First-principles data

| Compound | Symmetry | System | Method | Remark | Result |
|---|---|---|---|---|---|
| BaMo3O10 | P21/c | holes | HSE06+SOC | The holes are so heavy that they may hop rather than move in bands, which the calculation assumes | Seebeck coefficient at 600 K and a carrier concentration of 1e+18 cm⁻³ 822 uV/K; Seebeck coefficient at 600 K and a carrier concentration of 1e+19 cm⁻³ 623 uV/K; Seebeck coefficient at 600 K and a carrier concentration of 1e+20 cm⁻³ 425 uV/K; Seebeck coefficient at 600 K and a carrier concentration of 1e+21 cm⁻³ 225 uV/K |
| MoSi2-type OsAl2 | - | 600 K | DFT-r2SCAN | - | 100 × F_cubic/F_harmonic at classical thermal displacements 15; 100 × τ_4ph⁻¹/τ_total⁻¹ for heat-carrying modes 6; percentage of κ_lat carried by phonon coherences 1 |
| Y2MgTe4 | C2/m | at 600 K | r2SCAN+rVV10 | - | κ_ph ∥ a 0.96 W m⁻¹ K⁻¹; lattice thermal conductivity along the b axis 1.4 W m⁻¹ K⁻¹; phonon thermal conductivity parallel to c 1.1 W m⁻¹ K⁻¹ |
| BeSiP2 | I-42d, tetragonal | - | r2SCAN+SOC | - | conductivity-to-relaxation-time ratio (undoped, a direction, 900 K) 0.0021 ×10¹⁸ per Ω m s; c-axis electrical conductivity per relaxation time σ/τ of the undoped material at 900 K 0.0021 ×10¹⁸ per Ω m s |
| YCuHfS4 | Imma | - | r2SCAN+SOC | The undoped crystal's own electrons and holes change the coefficient by 10 μV/K or more up to 10¹⁹ per cm³ at 600 K and up to 10²⁰ at 900 K, and the second set's often at heavier doping and lower temperature too. Those values, of which some even have their sign reversed, hang on the gap, and on giving electrons and holes the same relaxation time. r2SCAN usually makes a gap too narrow. HSE06 gives these bands a gap of 0.99 eV | σ/τ (undoped, 300 K) 0.0060 ×10¹⁸ per Ω m s; σ/τ (undoped, 600 K) 0.22 ×10¹⁸ per Ω m s; σ/τ (undoped, 900 K) 0.98 ×10¹⁸ per Ω m s |
| InAlO2 | R-3m, rhombohedral | - | DFT-r2SCAN | - | Al–O nearest-neighbor distance 1.93 Å; In–O nearest-neighbor distance 2.26 Å |
| Cu3NbSe3S | R3m, rhombohedral | - | DFT-r2SCAN | - | largest electro-optic tensor element r_ij 0.96 pm/V; maximum electro-optic figure of merit n³r 17.0 pm/V; maximum n³r/ε with ε along the applied field 2.41 pm/V |
| RbSnIO6 | P6322 | - | DFT-r2SCAN | signs depend on the cell's orientation | ionic part of the EO coefficient r41 0.07 pm/V |
| Ca2Sc2Si2O | I4/mmm, tetragonal | hole carriers | r2SCAN+SOC | The undoped crystal's own electrons and holes change the coefficient by 10 μV/K or more up to 10²⁰ per cm³ at 300 K, up to 10²⁰ at 600 K and up to 10²¹ at 900 K, and the second set's often at heavier doping and lower temperature too. Those values, of which some even have their sign reversed, hang on the overlap, and on giving electrons and holes the same relaxation time. r2SCAN can close a real gap | Seebeck coefficient at 600 K and a carrier concentration of 1e+18 cm⁻³ -15 uV/K; Seebeck coefficient at 600 K and a carrier concentration of 1e+19 cm⁻³ -14 uV/K; Seebeck coefficient at 600 K and a carrier concentration of 1e+20 cm⁻³ -5 uV/K; Seebeck coefficient at 600 K and a carrier concentration of 1e+21 cm⁻³ 33 uV/K |
| Ca2SeS | R-3m, rhombohedral | - | DFT-r2SCAN | - | electron-phonon contribution to the band gap temperature coefficient at 300 K (fixed lattice) -0.35 meV/K; electron-phonon zero-point renormalization of the band gap (fixed lattice) -135 meV; electron-phonon renormalization of the band gap at 300 K (fixed lattice) -193 meV |
| YIr2Si2 | I4/mmm | - | DFT-r2SCAN | - | SC transition temperature (mu star = 0.10) 0.32 K; SC transition temperature (mu star = 0.16) 0.00 K |
| K2ZnSi2O6 | C2221 | - | DFT-r2SCAN | - | formation enthalpy -2.6 eV/atom |